Computed values

gas-phase dissociation Sb(SiMe3)3 → Sb(SiMe3)2 + SiMe3 by r²SCAN-D4//ωB97X-D3(BJ) (remark: not checked against measurements) → 0 K bond dissociation energy 2.55 eV
amorphous carbon-doped silicon oxide (SiCOH) with a methyl/Si molar ratio of two thirds (represented by Si27C18O45H54), reaction Si-CH3 + HF → Si-F + CH4 of one molecule with one Si-CH3 bond, at one 1.83 Å Si–C linkage selected for a low-energy saddle point, target Si bonded to 3 O and 1 C, leaving C to 3 H and 1 Si, with Si–C–X angles of 110°, 111° and 113° by r²SCAN on r²SCAN+rVV10 geometries (remark: the same calculation in r2SCAN+rVV10 missed its lab check on reaction energies; the glass is a bond-switching model) → E_products − E_reactants (free molecule and empty glass as reactants, byproduct removed to the gas phase) -1.68 eV
vacancy-compensated Si-doped GaN in the layered hexagonal phase, kept flat, with 6.25% Si and 2.08% vacancies per cation site, fully relaxed, single Ga44Si3N48 SQS by r²SCAN (remark: not checked against measurements) → a-axis lattice parameter 3.276 Å, lattice parameter c 4.760 Å
polar orthorhombic ZrO2 (space group Pca2_1) with 6.25% of the cations replaced by Lu and 6.25% by Nb, zero external stress, single Zr28Lu2Nb2O64 SQS cell, lowest-lying free (unconstrained) switching path found, 32-f.u. cell by r²SCAN+rVV10 (remark: not checked against measurements; its saddle is one of uniform reversal) → energy barrier to polarisation reversal, ΔE_b 33.2 meV per formula unit
InGaZnO4 (amorphous), Ga atom (bonded to 4 O; 3.53 Å from the defect) at an O vacancy holding two H (charge 0; as two H on metals; the missing O was bonded to 2 In and 1 Ga; nearest metals In at 2.0 Å, Ga at 2.0 Å, In at 2.9 Å, Ga at 3.6 Å and Ga at 3.9 Å) by LAK on r²SCAN geometries (remark: such values missed their lab check; a learned potential made the glass; includes a lasting rearrangement of the glass; the sign means little, as η is near 1) → NQCC C_Q for Ga-71 16.0 MHz
Si(100)-(2×1), with one H on each dimer atom, (2,4-dimethylpentadienyl)(ethylcyclopentadienyl)ruthenium adsorbed, 1.18 nm² cell by transition-state theory on r²SCAN+rVV10 (remark: not checked against measurements; crowded by its periodic images) → Arrhenius activation energy of molecular desorption at 250 °C 0.52 eV, log10 of the attempt frequency for molecular desorption in s⁻¹ at 250 °C 17.8, 150 °C rate constant for desorption as the intact molecule, as log10(k/s⁻¹) 11.5, 250 °C rate constant for desorption as the intact molecule, as log10(k/s⁻¹) 12.7
Al(CH3)2 adsorbed on Al-terminated θ-CuAl2(001) precovered with 15.7 Al per nm², slab area 1.46 × 10⁻¹⁴ cm² per cell by rev-vdW-DF2 (remark: this method missed its lab check on clean surfaces) → formation energy w.r.t. Al(s) + CH4(g) + H2(g) 0.66 eV, adsorption energy relative to that on the clean surface (positive = destabilized) -0.11 eV
amorphous In-Ga-Zn oxide (In:Ga:Zn = 2:1:1), O atom (bonded to 3 In and 1 Zn; 2.76 Å from the defect) at interstitial H (charge -1; as H on metal; nearest metals In at 1.8 Å, Ga at 2.6 Å, Zn at 2.7 Å, Zn at 2.7 Å and In at 2.7 Å) by HSE06 on r²SCAN geometries (remark: such values missed their lab check; a learned potential made the glass; usually not the lowest form at this charge; includes a lasting rearrangement of the glass) → nuclear quadrupole coupling constant C_Q of ¹⁷O -2.59 MHz
interstitial oxygen impurity at the Σ17 asymmetric grain boundary (1 -5 5)/(-7 -1 1) in body-centred cubic molybdenum, misorientation angle 61.9°, site no. 45 of 60 in order of increasing energy from a machine-learning potential, 0.71 solutes per nm² by GGA-PBEsol (remark: not checked against measurements) → segregation energy E_seg, referenced to the lowest-energy site in bulk Mo (negative means segregation is favorable) -0.49 eV
gaseous ZrCl, name: zirconium monochloride by PBE0-D3(BJ)//ωB97X-D3(BJ) (remark: a ground state's spin is unsure) → electronic energy of the S = 1/2 state relative to the S = 3/2 state 0.35 eV
the reaction CH2C* → CHC* + H* on Si-terminated IrSi(011) (axes b < a < c) by RPBE//rev-vdW-DF2 (remark: not checked against measurements) → reaction energy relative to isolated adsorbed species, without coadsorbate interactions 0.53 eV
Pt_6 cluster on 1L-WSe2, minimum-energy configuration found, non-reacted with the surface by GGA-PBEsol (remark: the same calculation in r2SCAN+rVV10 missed its lab check; the program warned about an electronic state) → energy gain per atom on clustering of isolated adatoms (positive if clustering is favorable) 1.13 eV, energy to remove one atom from the cluster as an isolated adatom 1.78 eV, E/atom above the bulk metal 2.11 eV, average binding energy per atom of the supported cluster, free-atom reference (positive = bound) 4.30 eV, E_frag (4 + 2 atoms, fragments adsorbed) 2.81 eV, E_frag (3 + 3 atoms, fragments adsorbed) 3.22 eV
the gas-phase reaction AlMe2F → AlMeF + Me by a collision-limit estimate on PBE0-D3(BJ) (remark: not checked against measurements) → upper-bound log10 k(p→∞) at 200 °C, with k in s⁻¹ -19.3, upper-bound log10 k(p→∞) at 300 °C, with k in s⁻¹ -12.8, upper-bound log10 k(p→∞) at 400 °C, with k in s⁻¹ -8.3
atomic O adsorbed on β-Si3N4(0001) with 6.0 NH2 and 6.0 NH per nm², at an adsorbate coverage of 0.67 per square nanometre by r²SCAN+rVV10 (remark: at best metastable, as a reacted form is lower in r2SCAN+rVV10) → Q_Bader(adsorbate), net -0.74 e, adsorbate-induced shift of the vacuum level 0.37 eV, magnitude of the net Hirshfeld spin moment on the adsorbate 0.00 Bohr magnetons
β-ZrNiH (space group Cmcm), r²SCAN geometry, a < c < b setting by r²SCAN → ballistic-limit conductance per cross-sectional area, current crossing the (111) plane 0.836 ×10¹⁵ S/m²
bare Si0.5Ge0.5(100), with buckled dimers (p(2×2)) versus amorphous SiO2 with 4.1 OH per nm², initial uptake of B2H6 with no inhibitor, precursor at 10 Pa by transition-state theory on optB88-vdW//r²SCAN+rVV10 (no better than guessing on published processes) (remark: r2SCAN+rVV10 missed its lab check on sticking probabilities; first steps on ideal surfaces, not a film's selectivity; one patch of a glass that a learned potential made; the limits are for a further step that takes 1 s or no time; the slab has a lower form; this approach missed its lab check on selectivity; uptake on bare SiGe may be too low) → log10[r_uptake(bare SiGe)/r_uptake(SiO2)] at 400 °C (lower bound) -0.1, log10[r_uptake(bare SiGe)/r_uptake(SiO2)] at 500 °C (lower bound) -1.7, log10[r_uptake(bare SiGe)/r_uptake(SiO2)] at 600 °C (lower bound) -2.9, upper limit of log10 S at 400 °C (S = uptake rate on bare SiGe divided by that on SiO2) 4.8, upper limit of log10 S at 500 °C (S = uptake rate on bare SiGe divided by that on SiO2) 4.2, upper limit of log10 S at 600 °C (S = uptake rate on bare SiGe divided by that on SiO2) 3.7
second transition state in the aqueous oxidation of the Si-Si bond of SiH2(OH)-SiH2BH3⁻ (a cluster model of boron-doped silicon) by H2O2, 3 further explicit waters, etchant at 1 mol/L, multistep oxidation; at this point: Si-O forms, Si-Si breaks, O-O breaks and 3 H transfers by B3LYP-D4/C-PCM → interatomic distance r(Si-Si) for the bond to the departing group 2.422 Å, magnitude of the imaginary frequency ν‡ 490 1/cm
amorphous SiO2 film surface with an areal OH density of 4.1/nm², tricarbonyl(trimethylenemethane)ruthenium adsorbed on a full inhibitor layer of butylphosphonic acid (bound by BuPO3H2 + OH* → PC4H10O3* + H2O; 3.4 per nm²), less one molecule per cell,, 1.45 nm² of surface per supercell by transition-state theory on r²SCAN+rVV10 (remark: not checked against measurements; one patch of a glass that a learned potential made; the slab has a lower form; with estimated vibrations) → Arrhenius activation energy of molecular desorption at 250 °C 0.59 eV, log10 of the attempt frequency for molecular desorption in s⁻¹ at 250 °C 17.6, 150 °C rate constant for desorption as the intact molecule, as log10(k/s⁻¹) 10.5, 250 °C rate constant for desorption as the intact molecule, as log10(k/s⁻¹) 11.9, 350 °C rate constant for desorption as the intact molecule, as log10(k/s⁻¹) 12.8
Σ15 (5-12)[11-2] symmetric tilt grain boundary in fcc Cu by r²SCAN → distance from the center of the largest interstitial hole to the nearest nucleus 2.14 Å
gaseous InMe2(NH3), name: amminedimethylindium by ωB97X-D3(BJ) → zero-point vibrational energy 2.917 eV
cyclic adsorbate CH(SiH3)CHCHCHCH on the Si termination of hexagonal MoSi2(10-11) by rev-vdW-DF2 (remark: this method missed its lab check on binding energies) → ΔG_ads (harmonic approximation, 200 °C, 10 Pa) 0.19 eV, ΔG_ads (harmonic approximation, 300 °C, 10 Pa) 0.47 eV, ΔG_ads (harmonic approximation, 400 °C, 10 Pa) 0.75 eV
a-InGaZnO (In:Ga:Zn = 2:1:2), In atom (with a share of the trapped electrons; neighbours O at 2.12, 2.17, 2.20 and 2.25 Å; nearest metal In at 2.87 Å; 2.12 Å from the defect) at an O vacancy holding one H (charge -1; as H on metal; the missing O was bonded to 3 In; nearest metals In at 2.1 Å, In at 2.1 Å, In at 2.2 Å, Ga at 3.3 Å and In at 3.3 Å) by r²SCAN (remark: such values missed their lab check, which had only other elements; a learned potential made the glass; metals trap two of the electrons, and in HSE06 such forms are almost never as stable as charge +1) → C_Q(¹¹⁵In) -193 MHz, asymmetry η_Q of the quadrupole coupling tensor 0.56
bare W(110), (cyclopentadienyl)tris(dimethylamido)hafnium adsorbed on a full inhibitor layer of thiophene (bound by thiophene → C4H4S*; 2.7 per nm²), less one molecule per cell,, 1.48 nm² cell, gas at 10 Pa by transition-state theory on optB88-vdW//r²SCAN+rVV10 (remark: not checked against measurements; its electronic state is in doubt; with estimated vibrations) → log10(equilibrium coverage) of the molecularly adsorbed species at 250 °C, as a fraction of sites and with reactions neglected -5.1
third intermediate in the aqueous oxidation of the Si-Si bond of SiHF2-SiH3 (a cluster model of silicon) by HO2⁻, 3 further explicit waters, etchant at 1 mol/L, multistep oxidation; at this point: adduct by B3LYP-D4/C-PCM → interatomic distance r(Si-Si) for the bond to the departing group 2.367 Å, length of the new Si-O bond 1.803 Å, angle of the new bond relative to the bond to the leaving group 87 degrees
B3 AlP, interstitial H atom, defect charge +1, concentration 1e20 cm⁻³, carrier-phonon scattering not included by PBEsol (partly with r²SCAN force constants) + T-matrix and Boltzmann transport (remark: the same calculation in r2SCAN missed its lab check on dopants that give free carriers; the defect's scattering is probably a little low; rough, as an atom is too loosely held to be harmonic; rough, as it relaxed to another structure than r2SCAN's; that move may be an artifact of one k-point) → κ_L (300 K, boundary MFP 20 nm) 9.57 W/mK, κ_L (300 K, boundary MFP 100 nm) 17.6 W/mK, κ_L (300 K, boundary MFP 1000 nm) 25.3 W/mK
gas-phase dissociative electron attachment e⁻ + Si(NMe2)3(NEtMe) → Si(NMe2)2(NEtMe) + NMe2⁻ by B2GP-PLYP-D3(BJ)//ωB97X-D3(BJ) (remark: not checked against measurements) → thermodynamic threshold energy at 0 K 3.76 eV
gaseous IrCl2Br2⁻, triplet, anion of: dibromodichloroiridium by B2GP-PLYP-D3(BJ)//ωB97X-D3(BJ) (remark: the singlet is spin-contaminated, so the true gap is probably about twice this) → singlet–triplet splitting ΔE_ST (singlet minus triplet, no ZPE) 0.28 eV
Mg placed in a single Ti vacancy 1.3 Å below the γ-TiAl(110) surface with Al termination, (hkl) based on the 4-atom cell by rev-vdW-DF2 → height of Mg relative to the top atomic plane of the clean surface -0.97 Å, Mg offset from the lattice site 0.35 Å, r(Mg–nearest Al) 2.80 Å, r(Mg–nearest Ti) 2.84 Å, Bader charge of the magnesium atom 1.36 e, maximum atomic displacement d_max in the host 0.18 Å
SiMe2Cl2 adsorbed on hydroxylated monoclinic ZrO2(-111), with 4.5 bridging OH per nm², molecular adsorption, coverage 0.75 nm⁻² by HSE06-D3//r²SCAN+rVV10 (remark: not checked against measurements; partly dissociated, with a bond stretched by over 18%; at best metastable, as a reacted form is lower in r2SCAN+rVV10; a bond of the surface opens) → ΔE_ads (negative means binding) -1.30 eV
reaction NbCp(CO)4* → Nb(cyclo[CCHCHCHCH])(CO)4* + H* on Si-terminated NbSi2(10-12) by RPBE//rev-vdW-DF2 (remark: the surface itself rearranges; the barrier may be far too high, as the path may not begin at the reactant's lowest pose; only an estimate, as no saddle converged; the reactant is unbound in this method, so this means little) → forward activation barrier from the adsorbed reactant 1.20 eV
hydrogen interstitial (H_i) in amorphous Ga-Zn oxide with Ga:Zn = 5:1, S5 (174-atom structural model) by HSE06 (relaxed in HSE06) (remark: a learned potential made the glass; the activation energy is too high, to judge by measurements) → E_m (long-range, from the deepest site), q = +1 1.15 eV
a-InGaZnO (In:Ga:Zn = 1:2:1), In atom (bonded to 6 O at 2.08 to 2.48 Å), non-defective cell, melt-quench realization 4 by LAK on r²SCAN geometries (remark: such values missed their lab check, which had only other elements; a learned potential made the glass) → C_Q(¹¹⁵In) 215 MHz